Relaxed structures from a DFT study of these cases:
- interstitial B in TaN (P-62m)
- a neutral N vacancy in TaN (P-62m)
- B trapped at a vacancy of N in TaN (P-62m)
- a neutral Ta vacancy in TaN (P-62m); the lowest of the inequivalent Ta sites
- B trapped at a vacancy of Ta in TaN (P-62m); the lowest of the inequivalent Ta sites
- B migration by the interstitial mechanism in TaN (P-62m); at rest B takes a site of N and pushes that atom out

They can include metastable forms, forms that only their symmetry keeps from distorting, and reference structures, such as a clean host or a free molecule. Many lattices were held, and may come from another functional. Learned potentials proposed many of the starting structures, and made any amorphous part.

A supercell (1 B, 48 N and 48 Ta atoms), relaxed in r2SCAN:
97
Lattice="5.2104 -9.0247 0 -5.2104 -9.0247 0 0 0 -11.6517" pbc="T T T"
N 4.207 -10.754 -11.641
Ta -5.181 -8.975 -11.636
Ta -0.156 -14.9 -10.223
Ta 0 -12.006 -10.2
Ta -2.597 -10.547 -10.188
Ta 2.614 -10.536 -10.19
Ta -2.408 -7.58 -10.224
Ta 2.584 -7.515 -10.188
Ta 0.018 -6.003 -10.2
Ta -0.013 -2.995 -10.19
N 0.826 -16.616 -9.912
B 1.418 -15.588 -8.856
Ta -2.637 -4.571 -8.788
N -0.61 -13.5 -8.708
N 1.588 -11.795 -8.748
N -1.013 -10.811 -8.731
N 4.19 -10.783 -8.73
N -3.086 -9.12 -8.663
Ta 0.018 -9.048 -8.732
N 2.044 -9.039 -8.733
N -0.968 -7.281 -8.708
N 4.063 -7.235 -8.662
N 1.558 -6.278 -8.729
N -0.589 -4.518 -8.748
Ta 2.576 -4.509 -8.73
N 1.565 -2.751 -8.733
Ta -5.192 -8.995 -8.645
Ta -0.058 -15.046 -7.272
Ta 0.003 -12.037 -7.277
Ta -2.596 -10.579 -7.263
Ta 2.606 -10.546 -7.282
Ta -2.584 -7.566 -7.272
Ta 2.554 -7.528 -7.262
Ta -0.015 -6.019 -7.277
Ta -0.02 -3.01 -7.281
Ta -2.627 -4.553 -5.857
N 1.556 -15.345 -5.817
N -0.571 -13.522 -5.808
N 1.587 -11.788 -5.831
N -1.021 -10.802 -5.816
N 4.179 -10.803 -5.814
N -3.167 -9.049 -5.805
Ta 0.001 -9.035 -5.817
N 2.038 -9.04 -5.815
N -1.009 -7.259 -5.809
N 4.164 -7.269 -5.805
N 1.568 -6.279 -5.815
N -0.583 -4.516 -5.831
Ta 2.599 -4.517 -5.818
N 1.568 -2.759 -5.814
Ta -0.006 -0.013 -5.795
Ta -0.014 -15.047 -4.373
Ta 0.002 -12.027 -4.37
Ta -2.611 -10.541 -4.364
Ta 2.602 -10.54 -4.368
Ta -2.607 -7.525 -4.373
Ta 2.595 -7.521 -4.364
Ta -0.006 -6.016 -4.371
Ta -0.011 -3.007 -4.368
N 1.582 -15.299 -2.93
Ta -2.606 -13.531 -2.916
N -0.564 -13.527 -2.924
N 1.59 -11.766 -2.916
N -1.023 -10.789 -2.918
N 4.187 -10.788 -2.911
Ta -5.208 -9.023 -2.9
N -3.165 -9.026 -2.915
Ta 0.007 -9.025 -2.917
N 2.047 -9.027 -2.916
N -1.016 -7.255 -2.924
N 4.182 -7.256 -2.915
N 1.581 -6.275 -2.92
Ta -2.601 -4.507 -2.934
N -0.563 -4.502 -2.916
N 1.575 -2.743 -2.915
Ta 0.003 -15.031 -1.481
Ta 0.005 -12.007 -1.472
Ta -2.604 -10.535 -1.463
Ta 2.615 -10.523 -1.455
Ta -2.601 -7.503 -1.482
Ta 2.596 -7.513 -1.463
Ta 0.01 -6.002 -1.472
Ta -0.003 -2.987 -1.455
N 1.613 -15.249 -0.119
N -0.575 -13.483 -0.065
N -0.97 -7.241 -0.065
N 1.589 -11.757 -0.007
N -1.019 -10.783 -0.009
N -3.129 -9.049 -0.034
Ta 0.024 -9.028 -0.018
N 2.056 -9.025 -0.002
N 4.145 -7.237 -0.033
N 1.585 -6.268 -0.01
Ta -2.6 -4.505 -0.026
N -0.556 -4.498 -0.007
Ta 2.592 -4.493 -0.019
N 1.573 -2.733 -0.002

A supercell (1 B, 48 N and 48 Ta atoms), relaxed in r2SCAN:
97
Lattice="5.2104 -9.0247 0 -5.2104 -9.0247 0 0 0 -11.6517" pbc="T T T"
N -0.542 -13.562 -11.64
Ta -5.156 -9.09 -11.646
N 4.209 -7.292 -11.629
Ta 0.043 -15.07 -10.151
Ta -0.005 -12.046 -10.199
Ta -2.584 -10.583 -10.248
Ta 2.579 -10.538 -10.195
Ta 2.601 -7.515 -10.178
Ta -2.471 -7.401 -10.233
Ta 0.046 -5.986 -10.203
Ta 0.001 -3.011 -10.207
N -4.363 -8.142 -9.945
B -3.34 -8.889 -8.93
N -1.052 -10.798 -8.752
N 1.569 -2.763 -8.756
N 1.621 -15.201 -8.695
N -0.566 -13.542 -8.738
Ta 2.626 -13.483 -8.726
N 1.541 -11.757 -8.731
N 4.098 -10.885 -8.714
Ta -0.038 -9.016 -8.746
N 2.011 -9.026 -8.727
N -0.992 -7.204 -8.736
N 4.099 -7.213 -8.665
N 1.578 -6.27 -8.728
N -0.544 -4.509 -8.73
Ta 2.605 -4.514 -8.734
Ta 4.969 -9.081 -8.565
Ta -0.014 -15.027 -7.258
Ta -0.041 -12.016 -7.282
Ta -2.68 -10.493 -7.347
Ta 2.545 -10.542 -7.264
Ta -2.61 -7.463 -7.293
Ta 2.569 -7.508 -7.253
Ta 0.008 -6.009 -7.273
Ta -0.02 -3.011 -7.276
N 1.568 -15.284 -5.81
N -0.578 -13.527 -5.819
Ta 2.599 -13.526 -5.814
N 1.551 -11.769 -5.816
N -1.055 -10.781 -5.847
N 4.153 -10.806 -5.809
N -3.186 -9.001 -5.829
Ta -0.019 -9.021 -5.827
N 2.019 -9.024 -5.809
Ta 5.186 -9.029 -5.794
N -1.016 -7.246 -5.818
N 4.172 -7.247 -5.8
N 1.577 -6.269 -5.806
N -0.566 -4.51 -5.819
Ta 2.595 -4.497 -5.827
N 1.565 -2.727 -5.845
Ta -0.006 -15.041 -4.358
Ta -0.018 -12.026 -4.373
Ta -2.616 -10.527 -4.396
Ta 2.588 -10.536 -4.364
Ta -2.608 -7.509 -4.376
Ta 2.6 -7.516 -4.356
Ta 0 -6.017 -4.366
Ta -0.01 -3.003 -4.374
N -1.014 -16.291 -2.902
N 1.584 -15.303 -2.912
Ta -2.597 -13.539 -2.919
N -0.558 -13.544 -2.908
N 1.577 -11.773 -2.916
N -1.019 -10.797 -2.932
N 4.179 -10.797 -2.918
Ta -5.201 -9.034 -2.913
N -3.158 -9.027 -2.932
Ta 0.007 -9.029 -2.92
N 2.046 -9.025 -2.909
N -1.013 -7.256 -2.923
N 1.596 -6.282 -2.91
Ta -2.599 -4.511 -2.916
N -0.555 -4.512 -2.918
N 1.581 -2.748 -2.934
Ta 0.008 -12.044 -1.464
Ta -2.586 -10.551 -1.494
Ta 2.603 -10.535 -1.458
Ta -2.589 -7.523 -1.481
Ta 0.025 -6.017 -1.471
Ta -0.001 -3.005 -1.469
Ta 0.008 -15.057 -1.446
Ta 2.627 -7.529 -1.445
N -3.075 -9.079 -0.091
Ta -2.585 -13.545 -0.012
N 1.582 -11.771 -0.008
N -0.99 -10.815 -0.031
Ta 0.018 -9.034 -0.013
N 2.053 -9.029 0.001
N -0.964 -7.241 -0.045
N -3.597 -6.251 -0.025
N 1.609 -6.28 -0.009
Ta -2.581 -4.494 -0.015
N -0.54 -4.509 -0.019
N 1.583 -2.766 -0.042
N -1.03 -1.787 -0.01

A supercell (1 B, 48 N and 48 Ta atoms), relaxed in r2SCAN:
97
Lattice="5.2104 -9.0247 0 -5.2104 -9.0247 0 0 0 -11.6517" pbc="T T T"
N 0.671 -16.885 -10.176
Ta -0.048 -14.997 -10.188
Ta -0.004 -12.02 -10.195
Ta -2.593 -10.537 -10.195
Ta 2.609 -10.521 -10.194
Ta -2.543 -7.538 -10.188
Ta 2.591 -7.506 -10.195
Ta 0.01 -6.013 -10.195
Ta 0.001 -2.993 -10.194
B 1.6 -15.274 -8.689
N -0.596 -13.505 -8.72
N 1.563 -11.735 -8.739
N -1.016 -10.799 -8.733
N 4.194 -10.78 -8.73
N -3.099 -9.095 -8.676
Ta -5.195 -9.001 -8.674
Ta 0.014 -9.035 -8.735
N 2.045 -9.022 -8.736
N -0.978 -7.27 -8.721
N 4.093 -7.232 -8.676
N 1.574 -6.277 -8.731
N -0.524 -4.512 -8.738
Ta 2.592 -4.507 -8.735
Ta -2.561 -4.438 -8.746
N 1.583 -2.741 -8.738
Ta -0.029 -15.036 -7.283
Ta -0.001 -12.022 -7.278
Ta -2.6 -10.557 -7.265
Ta 2.609 -10.528 -7.279
Ta -2.589 -7.538 -7.284
Ta 2.576 -7.526 -7.265
Ta 0.004 -6.015 -7.277
Ta -0.002 -3.001 -7.279
N 1.574 -15.318 -5.802
N -0.565 -13.522 -5.808
N 1.583 -11.773 -5.825
N -1.02 -10.795 -5.816
N 4.185 -10.795 -5.811
N -3.165 -9.041 -5.803
Ta 0 -9.025 -5.817
N 2.037 -9.031 -5.812
N -1.009 -7.252 -5.808
N 4.171 -7.262 -5.803
N 1.577 -6.277 -5.816
Ta -2.61 -4.524 -5.835
N -0.567 -4.513 -5.824
Ta 2.607 -4.514 -5.817
N 1.578 -2.753 -5.811
Ta -0.001 -0.004 -5.797
Ta -0.008 -15.042 -4.366
Ta 0.001 -12.028 -4.369
Ta -2.607 -10.537 -4.365
Ta 2.599 -10.535 -4.368
Ta -2.604 -7.52 -4.366
Ta 2.597 -7.517 -4.365
Ta -0.005 -6.016 -4.368
Ta -0.006 -3.009 -4.368
N 1.582 -15.302 -2.917
N -0.564 -13.533 -2.915
N 1.586 -11.769 -2.915
N -1.019 -10.796 -2.918
N 4.185 -10.795 -2.919
N -3.164 -9.031 -2.92
Ta 0.001 -9.028 -2.914
N 2.039 -9.03 -2.919
N -1.02 -7.256 -2.916
N 4.179 -7.257 -2.92
N 1.575 -6.276 -2.918
Ta -2.601 -4.509 -2.924
N -0.565 -4.508 -2.915
Ta 2.605 -4.513 -2.914
N 1.578 -2.751 -2.919
Ta 0 -0.004 -2.929
Ta -0.007 -15.04 -1.469
Ta 0.004 -12.023 -1.461
Ta -2.599 -10.547 -1.471
Ta 2.605 -10.53 -1.457
Ta -2.603 -7.518 -1.469
Ta 2.584 -7.519 -1.472
Ta -0.001 -6.01 -1.462
Ta -0.003 -3.003 -1.457
N 1.614 -15.251 -0.087
N -3.121 -9.081 -0.069
N 4.115 -7.245 -0.069
Ta -2.601 -13.534 -0.005
N -0.561 -13.512 -0.029
N 1.583 -11.757 -0.001
N -1.013 -10.794 -0.005
N 4.188 -10.791 -0.006
Ta -5.204 -9.018 -0.05
Ta 0.003 -9.021 -0.004
N 2.039 -9.024 -0.005
N -1.002 -7.243 -0.029
N 1.576 -6.272 -0.008
Ta -2.594 -4.496 -0.011
N -0.553 -4.505 -0.002
N 1.584 -2.747 -0.004

A supercell (1 B, 48 N and 48 Ta atoms), relaxed in r2SCAN:
97
Lattice="5.2104 -9.0247 0 -5.2104 -9.0247 0 0 0 -11.6517" pbc="T T T"
Ta -0.005 -15.033 -10.199
Ta 0.01 -12.04 -10.196
Ta -2.583 -10.558 -10.201
Ta 2.602 -10.518 -10.198
N -4.558 -7.902 -10.221
Ta -2.566 -7.494 -10.198
Ta 2.591 -7.504 -10.2
Ta 0.012 -6.003 -10.195
Ta 0.004 -3.003 -10.197
N 1.603 -15.246 -8.673
Ta -2.599 -13.539 -8.732
N -0.555 -13.531 -8.726
N 1.587 -11.757 -8.736
N -0.996 -10.805 -8.723
N -3.107 -9.077 -8.671
Ta -5.202 -9.033 -8.695
Ta 0.001 -9.024 -8.734
N 2.037 -9.022 -8.737
N -1.006 -7.244 -8.717
N 4.121 -7.244 -8.678
N 1.576 -6.273 -8.73
Ta -2.59 -4.488 -8.723
N -0.554 -4.506 -8.735
N 1.579 -2.759 -8.721
N -1.026 -1.776 -8.733
Ta -0.008 -15.042 -7.275
Ta 0.007 -12.029 -7.277
Ta -2.595 -10.547 -7.268
Ta 2.607 -10.527 -7.283
Ta -2.603 -7.519 -7.273
Ta 2.588 -7.517 -7.272
Ta -0.001 -6.014 -7.278
Ta -0.002 -3.004 -7.28
N 1.582 -15.3 -5.826
Ta -2.602 -13.541 -5.825
N -0.561 -13.537 -5.825
N 1.587 -11.766 -5.825
N -1.016 -10.797 -5.821
N 4.185 -10.792 -5.82
Ta -5.206 -9.027 -5.81
N -3.162 -9.028 -5.818
Ta 0.003 -9.026 -5.823
N 2.04 -9.026 -5.822
N -1.021 -7.256 -5.826
N 4.182 -7.258 -5.82
N 1.578 -6.278 -5.822
Ta -2.601 -4.508 -5.823
N -0.562 -4.51 -5.826
N 1.582 -2.752 -5.821
Ta -0.006 -15.041 -4.373
Ta 0.001 -12.031 -4.374
Ta -2.602 -10.537 -4.372
Ta 2.601 -10.53 -4.372
Ta -2.603 -7.513 -4.372
Ta 2.599 -7.516 -4.372
Ta -0.004 -6.018 -4.374
Ta -0.006 -3.007 -4.372
N 1.572 -15.291 -2.934
N -0.563 -13.534 -2.922
N 1.585 -11.765 -2.923
N -1.012 -10.802 -2.927
N 4.184 -10.794 -2.923
Ta -5.202 -9.027 -2.932
N -3.153 -9.029 -2.941
Ta -0.003 -9.027 -2.924
N 2.034 -9.027 -2.925
N -1.014 -7.252 -2.927
N 4.181 -7.256 -2.928
N 1.578 -6.277 -2.927
Ta -2.602 -4.506 -2.926
N -0.565 -4.512 -2.921
Ta 2.606 -4.513 -2.923
N 1.57 -2.758 -2.937
Ta -0.005 -15.039 -1.472
Ta 0.012 -12.035 -1.465
Ta -2.6 -10.566 -1.458
Ta 2.598 -10.525 -1.461
Ta -2.608 -7.496 -1.454
Ta 2.579 -7.52 -1.473
Ta 0.007 -6.009 -1.466
Ta -0.002 -3.009 -1.464
N 1.619 -15.219 -0.057
Ta 5.142 -9.038 -0.079
N 4.105 -7.213 -0.07
Ta -2.592 -13.552 -0.006
N -0.55 -13.531 -0.015
N 1.58 -11.754 -0.003
N -0.999 -10.836 -0.005
B -3.095 -9.045 -0.025
Ta -0.052 -9.021 -0.004
N 2.008 -9.022 -0.004
N -1.001 -7.207 -0.015
N 1.572 -6.275 -0.01
Ta -2.584 -4.474 -0.015
N -0.548 -4.507 -0.005
N 1.592 -2.784 -0.004
N -1.043 -1.808 -0.012

A supercell (1 B, 48 N and 48 Ta atoms), relaxed in r2SCAN:
97
Lattice="5.2104 -9.0247 0 -5.2104 -9.0247 0 0 0 -11.6517" pbc="T T T"
N 1.579 -15.304 -11.65
N -1.024 -7.278 -11.648
N 1.578 -6.296 -11.643
N -0.548 -4.533 -11.637
Ta -0.004 -15.033 -10.204
Ta 0.001 -12.046 -10.219
Ta 2.659 -10.574 -10.22
Ta -2.604 -10.546 -10.205
Ta -2.628 -7.534 -10.196
Ta 2.638 -7.528 -10.212
Ta 0.005 -6.059 -10.177
Ta 0.016 -3.031 -10.194
Ta 0.2 -9.16 -9.026
N 1.551 -15.289 -8.76
N 1.595 -11.773 -8.755
N -1.013 -10.824 -8.792
N 2.176 -9.044 -8.766
N -1.017 -16.27 -8.745
N -0.575 -13.535 -8.747
N -3.613 -11.773 -8.73
N -3.195 -9.018 -8.75
Ta 5.201 -9.029 -8.745
N -1.05 -7.396 -8.666
N 1.569 -6.318 -8.724
Ta -2.601 -4.516 -8.74
N -0.554 -4.545 -8.729
Ta 2.595 -4.531 -8.738
N -0.999 -1.795 -8.744
B -0.934 -8.424 -7.563
Ta -0.046 -15.006 -7.277
Ta -0.005 -12.021 -7.299
Ta -2.592 -10.486 -7.3
Ta 2.619 -10.544 -7.288
Ta 2.634 -7.51 -7.277
Ta 0.013 -3.001 -7.281
Ta -2.784 -7.431 -7.233
Ta -0.019 -6.007 -7.244
N 1.531 -15.257 -5.768
N -0.584 -13.513 -5.822
Ta 2.605 -13.516 -5.816
N 1.578 -11.761 -5.829
N -3.616 -11.746 -5.84
N -1.017 -10.766 -5.827
N -3.198 -9.008 -5.801
N 2.045 -9.018 -5.828
Ta 5.195 -9.016 -5.814
N 4.174 -7.24 -5.815
N 1.571 -6.287 -5.82
N -0.554 -4.494 -5.82
Ta 2.593 -4.507 -5.824
N -1.021 -1.769 -5.826
Ta 0.001 -8.995 -5.732
N -1.065 -7.173 -5.724
Ta -0.029 -15.023 -4.354
Ta -0.004 -12.02 -4.374
Ta -2.609 -10.524 -4.369
Ta 2.608 -10.533 -4.376
Ta 2.599 -7.516 -4.367
Ta 0.005 -2.993 -4.369
Ta -2.628 -7.494 -4.336
Ta -0.009 -5.995 -4.337
N 1.57 -15.292 -2.9
N -0.569 -13.527 -2.913
N 1.582 -11.768 -2.921
N -1.024 -10.787 -2.915
N -3.169 -9.021 -2.908
Ta 0.006 -9.02 -2.901
N 2.053 -9.029 -2.914
Ta 5.209 -9.022 -2.912
N 4.182 -7.253 -2.911
N -1.032 -7.245 -2.895
N 1.579 -6.284 -2.903
Ta -2.598 -4.506 -2.91
N -0.555 -4.505 -2.899
Ta 2.602 -4.51 -2.912
N 1.583 -2.74 -2.916
N -1.019 -1.77 -2.917
Ta -0.006 -15.042 -1.458
Ta -0.002 -12.034 -1.468
Ta -2.612 -10.536 -1.462
Ta 2.618 -10.545 -1.468
Ta 2.611 -7.52 -1.46
Ta 0.008 -3.015 -1.457
Ta -2.612 -7.516 -1.448
Ta -0.003 -6.028 -1.442
Ta 0.027 -9.045 -0.075
N -1.015 -16.282 -0.011
N -0.563 -13.541 -0.015
N 1.596 -11.785 -0.017
N -1.026 -10.805 -0.031
Ta -5.204 -9.031 -0.005
N -3.166 -9.03 -0.001
N 2.082 -9.044 -0.029
Ta -2.592 -4.524 -0.004
Ta 2.605 -4.527 -0.001
N 1.587 -2.758 -0.003
N -1 -1.788 -0.015

A supercell (1 B, 48 N and 48 Ta atoms), relaxed in r2SCAN:
97
Lattice="5.2104 -9.0247 0 -5.2104 -9.0247 0 0 0 -11.6517" pbc="T T T"
N -3.245 -8.929 -11.579
N -3.663 -6.4 -11.607
Ta -2.614 -4.557 -11.635
N 1.567 -2.726 -11.649
B -4.112 -7.859 -10.893
Ta -0.049 -15.011 -10.19
Ta -0.008 -12.026 -10.201
Ta 2.592 -10.551 -10.201
Ta -2.601 -10.526 -10.175
Ta 2.598 -7.518 -10.21
Ta 0.063 -5.985 -10.183
Ta -0.003 -3.005 -10.197
Ta -2.293 -7.47 -10.113
N -1.009 -16.281 -8.753
Ta -5.16 -9.007 -8.778
N -1.005 -1.748 -8.757
Ta -2.589 -13.523 -8.731
N -0.549 -13.531 -8.736
N -3.62 -11.756 -8.736
N 1.586 -11.77 -8.739
N -1.011 -10.796 -8.736
N -3.106 -9.021 -8.72
Ta 0.04 -9.036 -8.72
N 2.068 -9.027 -8.743
N -3.589 -6.253 -8.706
N 1.62 -6.269 -8.727
Ta -2.582 -4.504 -8.723
N -0.533 -4.499 -8.728
N -0.917 -7.232 -8.611
Ta 0.021 -15.039 -7.282
Ta 0.008 -12.027 -7.281
Ta -2.591 -10.529 -7.275
Ta 2.616 -10.531 -7.292
Ta -2.583 -7.505 -7.256
Ta 2.624 -7.517 -7.289
Ta 0.009 -2.987 -7.284
Ta 0.043 -5.995 -7.248
Ta -5.197 -9.024 -5.851
N -1.011 -16.282 -5.839
Ta -2.59 -13.529 -5.824
N -0.551 -13.536 -5.829
N -3.624 -11.761 -5.825
N 1.585 -11.769 -5.832
N -1.018 -10.793 -5.822
N 4.191 -10.789 -5.837
N -3.154 -9.021 -5.826
Ta 0.016 -9.03 -5.819
N 2.057 -9.026 -5.834
N -1.003 -7.254 -5.81
N -3.618 -6.276 -5.821
N 1.605 -6.275 -5.819
Ta -2.591 -4.507 -5.82
N -0.548 -4.5 -5.821
Ta -0.001 -15.044 -4.379
Ta -0.008 -12.032 -4.374
Ta -2.611 -10.529 -4.369
Ta 2.598 -10.541 -4.382
Ta -2.603 -7.519 -4.37
Ta 2.606 -7.52 -4.383
Ta 0.006 -6.015 -4.37
Ta -0.004 -3.004 -4.376
Ta 5.187 -9.038 -2.961
N 1.571 -15.319 -2.916
Ta -2.607 -13.53 -2.918
N -0.567 -13.538 -2.918
N 1.564 -11.787 -2.924
N -1.041 -10.795 -2.907
N 4.165 -10.815 -2.938
N -3.179 -9.024 -2.923
Ta -0.002 -9.034 -2.922
N 2.036 -9.039 -2.93
N -1.016 -7.259 -2.92
N 4.172 -7.253 -2.941
N 1.582 -6.276 -2.931
Ta -2.613 -4.529 -2.908
N -0.567 -4.517 -2.921
N 1.575 -2.738 -2.909
Ta -0.032 -15.049 -1.477
Ta -0.024 -12.032 -1.46
Ta 2.563 -10.57 -1.475
Ta -2.639 -10.523 -1.458
Ta -2.584 -7.52 -1.488
Ta 2.571 -7.52 -1.484
Ta 0.008 -6.015 -1.47
Ta -0.017 -3.026 -1.468
Ta 4.998 -9.106 -0.197
N -0.969 -7.248 -0.053
N 4.094 -7.222 -0.063
Ta -2.611 -13.523 -0.009
N -0.572 -13.537 -0.007
N 1.564 -11.806 -0.004
N 4.11 -10.901 -0.011
N -1.048 -10.777 -0.006
Ta 0.021 -9.032 -0.006
N 2.054 -9.043 -0.014
N 1.584 -6.268 -0.015
N -0.57 -4.523 -0.001

A supercell (1 B, 48 N and 48 Ta atoms), relaxed in r2SCAN:
97
Lattice="5.2104 -9.0247 0 -5.2104 -9.0247 0 0 0 -11.6517" pbc="T T T"
Ta -0.022 -15.009 -10.184
Ta 0.049 -12.073 -10.183
Ta -2.516 -10.702 -10.176
Ta 2.595 -10.529 -10.194
Ta 2.587 -7.515 -10.192
Ta 0.001 -6.012 -10.189
Ta 0.002 -3.007 -10.192
Ta -2.647 -7.374 -10.148
N -3.161 -9.023 -8.779
N 1.567 -15.264 -8.699
N -0.567 -13.534 -8.716
N 1.595 -11.762 -8.722
N -0.991 -10.807 -8.715
N 4.188 -10.794 -8.739
Ta -5.207 -9.028 -8.738
Ta 0.01 -9.025 -8.718
N 2.045 -9.024 -8.734
N -1.018 -7.259 -8.729
N 4.184 -7.257 -8.737
N 1.577 -6.289 -8.729
Ta -2.588 -4.494 -8.72
N -0.55 -4.512 -8.731
Ta 2.602 -4.524 -8.722
N 1.569 -2.763 -8.706
Ta -0.013 -15.043 -7.275
Ta 0.01 -12.034 -7.272
Ta -2.608 -10.529 -7.279
Ta 2.612 -10.527 -7.28
Ta -2.611 -7.519 -7.278
Ta 2.604 -7.517 -7.281
Ta 0.002 -6.021 -7.279
Ta -0.004 -3.007 -7.279
N 1.579 -15.3 -5.827
N -0.561 -13.538 -5.827
N 1.591 -11.766 -5.827
N -1.02 -10.789 -5.827
N 4.189 -10.789 -5.827
Ta -5.198 -9.025 -5.827
N -3.158 -9.024 -5.827
Ta 0.01 -9.023 -5.827
N 2.053 -9.024 -5.827
N -1.025 -7.26 -5.827
N 4.186 -7.261 -5.827
N 1.582 -6.285 -5.827
Ta -2.597 -4.512 -5.827
N -0.554 -4.515 -5.827
Ta 2.606 -4.514 -5.827
N 1.581 -2.743 -5.827
Ta -0.013 -15.043 -4.38
Ta 0.01 -12.034 -4.382
Ta -2.608 -10.529 -4.376
Ta 2.612 -10.527 -4.375
Ta -2.611 -7.519 -4.376
Ta 2.604 -7.517 -4.374
Ta 0.002 -6.021 -4.376
Ta -0.004 -3.007 -4.376
N 1.567 -15.264 -2.956
N -0.567 -13.534 -2.939
N 1.595 -11.762 -2.933
N -0.99 -10.807 -2.94
N 4.188 -10.794 -2.916
Ta -5.208 -9.028 -2.917
N -3.161 -9.024 -2.875
Ta 0.01 -9.025 -2.937
N 2.045 -9.024 -2.92
N -1.018 -7.259 -2.926
N 4.184 -7.257 -2.918
N 1.577 -6.289 -2.926
Ta -2.588 -4.494 -2.934
N -0.551 -4.512 -2.924
Ta 2.602 -4.524 -2.932
N 1.569 -2.763 -2.949
Ta -0.022 -15.009 -1.47
Ta 0.049 -12.073 -1.471
Ta -2.516 -10.702 -1.479
Ta 2.595 -10.529 -1.46
Ta 2.587 -7.515 -1.462
Ta -2.648 -7.374 -1.506
Ta 0.001 -6.012 -1.466
Ta 0.002 -3.007 -1.463
N 1.554 -15.151 -0.002
N -0.575 -13.543 -0.001
N 1.597 -11.763 -0.001
N -0.923 -10.939 -0.001
N 4.161 -10.832 -0.001
B -2.393 -9.185 -0.002
Ta -0.052 -9.051 -0.002
N 2.035 -9.024 -0.001
Ta 5.024 -9 -0.002
N -3.531 -8.473 -0.001
N -1.05 -7.191 -0.002
N 4.132 -7.208 -0.001
N 1.556 -6.3 -0.002
Ta 2.602 -4.551 -0.001
Ta -2.572 -4.459 -0.001
N -0.536 -4.507 -0.001
N 1.606 -2.787 -0.002

A supercell (1 B, 47 N and 48 Ta atoms), relaxed in r2SCAN:
96
Lattice="5.2104 -9.0247 0 -5.2104 -9.0247 0 0 0 -11.6517" pbc="T T T"
Ta -0.003 -15.051 -10.197
Ta 0.001 -12.03 -10.196
Ta -2.589 -10.523 -10.204
Ta 2.595 -10.528 -10.194
Ta -2.607 -7.509 -10.194
Ta 2.608 -7.52 -10.197
Ta -0.005 -6.023 -10.195
Ta -0.019 -3.018 -10.204
N 1.579 -15.304 -8.735
Ta -2.609 -13.528 -8.746
N -0.563 -13.538 -8.739
N 1.584 -11.771 -8.737
N -1.008 -10.797 -8.723
N 4.179 -10.788 -8.729
Ta -5.206 -9.029 -8.736
N -3.167 -9.016 -8.729
Ta 0.004 -9.026 -8.734
N 2.044 -9.023 -8.735
N -1.025 -7.26 -8.737
N 4.188 -7.261 -8.739
N 1.583 -6.279 -8.739
Ta -2.603 -4.514 -8.735
N -0.565 -4.527 -8.723
N 1.576 -2.735 -8.719
Ta -0.005 -15.045 -7.284
Ta 0 -12.033 -7.282
Ta -2.606 -10.53 -7.28
Ta 2.602 -10.531 -7.28
Ta -2.61 -7.516 -7.281
Ta 2.603 -7.515 -7.284
Ta -0.001 -6.024 -7.282
Ta -0.006 -3.005 -7.28
N 1.578 -15.303 -5.827
Ta -2.604 -13.536 -5.827
N -0.565 -13.54 -5.827
N 1.581 -11.77 -5.827
N -1.02 -10.792 -5.827
N 4.185 -10.79 -5.827
Ta -5.21 -9.023 -5.827
N -3.168 -9.023 -5.827
Ta 0.003 -9.023 -5.827
N 2.043 -9.022 -5.827
N -1.025 -7.257 -5.827
N 4.185 -7.257 -5.827
N 1.584 -6.279 -5.827
Ta -2.605 -4.513 -5.827
N -0.564 -4.516 -5.827
N 1.581 -2.744 -5.827
Ta -0.005 -15.045 -4.37
Ta -0.001 -12.033 -4.371
Ta -2.606 -10.53 -4.373
Ta 2.602 -10.531 -4.373
Ta -2.61 -7.516 -4.373
Ta 2.603 -7.516 -4.37
Ta -0.001 -6.024 -4.371
Ta -0.006 -3.005 -4.373
N 1.579 -15.304 -2.918
Ta -2.609 -13.528 -2.907
N -0.564 -13.538 -2.914
N 1.584 -11.771 -2.917
N -1.009 -10.797 -2.93
N 4.179 -10.788 -2.924
Ta -5.206 -9.029 -2.918
N -3.167 -9.016 -2.925
Ta 0.004 -9.026 -2.919
N 2.044 -9.023 -2.918
N -1.025 -7.26 -2.917
N 4.188 -7.261 -2.915
N 1.583 -6.279 -2.914
Ta -2.603 -4.514 -2.918
N -0.565 -4.528 -2.931
N 1.576 -2.735 -2.935
Ta -0.003 -15.051 -1.457
Ta 0.001 -12.03 -1.458
Ta 2.595 -10.528 -1.459
Ta -2.607 -7.509 -1.459
Ta 2.608 -7.52 -1.457
Ta -0.005 -6.023 -1.458
Ta -2.589 -10.523 -1.449
Ta -0.019 -3.018 -1.45
N 1.579 -15.31 -0.001
Ta -2.573 -13.589 -0.001
N -0.531 -13.535 -0.001
Ta 2.592 -13.541 -0.001
N 1.581 -11.766 -0.001
N -0.989 -10.772 -0.001
N 4.149 -10.804 -0.001
Ta -5.181 -9.071 -0.001
N -3.138 -8.997 -0.001
Ta 0.013 -9.013 -0.001
N 2.049 -9.026 -0.001
N -1.027 -7.253 -0.001
N 4.202 -7.284 -0.001
N 1.564 -6.306 -0.001
N -0.596 -4.531 -0.001
B 1.571 -2.725 -0.001
